Calculated properties

When PdPt2Al2 [P4/mbm] is calculated with r2SCAN meta-GGA (remark: elastically unstable), the ρ is 12.2 g/cm^3. When K2TlSbI6 [R3] is calculated with r2SCAN+rVV10, the occupation n_3p per K atom is 6.0, the potassium 3p band centre (filled states only, valence band top at zero) is -13.67 eV, the occupation n_6s per Tl atom is 1.9, the thallium 6s band centre (filled states only, valence band top at zero) is -4.57 eV, the occupation n_6p per Tl atom is 1.0 and the occupation n_5s per Sb atom is 2.0. We ran r2SCAN meta-GGA on RaMoN3 [C2/m] and found that its calculated band gap is 0.75 eV. We ran r2SCAN+rVV10 on C₁₁H₁₆BNO₄ [P2₁, #4] and found that its a-axis electron effective mass is 1.3 m_0 and its electron m* (∥ b) is 3.3 m_0.